DFT results

TiZrTaSe6, Co replacing Ti in a sheet, 1 in 4 by optPBE-vdW (remark: doubtful: it includes the strain energy of another functional's geometry) → substitutional energy 2.95 eV
TaV3Te8 [R-3m], sheet, 1 layer by r2SCAN+D3(BJ) → electronic density of states near the Fermi level (within about 0.2 eV) 0.635 states/eV per atom, near-EF spin polarization 68.98 %, highest spin magnetic moment among all atomic sites 1.739 μB
Cs2SnHg2Te4 [C2/m], (100) face, 8.1 Å film by DFT-PBEsol → surface energy 0.20 J/m²
ZrNiGe [Pnma], (001) face, 14.6 Å film by DFT-r2SCAN → electronic density of states near the Fermi level (within about 0.2 eV) 0.503 states/eV per atom
Ni4Au2CuAgPb8 [C2/m] by DFT-HSE06 (remark: doubtful: it includes the strain energy of another functional's geometry) → alloy formation enthalpy from the P2/m parent compounds Ni2AuAgPb4 and Ni2AuCuPb4 3.108 meV/atom
Cd4HgTe5 [Cm], neutral Hg on the Te site (site 5 of 5), 30-atom cell, from the pure elements by DFT-r2SCAN → ΔEf 2.47 eV
AlB2-type YB2, W replacing Y, 1 in 18 by vdW-DF-cx → electronic density of states near the Fermi level (within about 0.4 eV) 0.308 states/eV per atom
Sn5As4P [I4/mmm], (100) face, 8.0 Å film by r2SCAN+D3(BJ) (remark: doubtful: it includes the strain energy of another functional's geometry) → surface energy 0.68 J/m²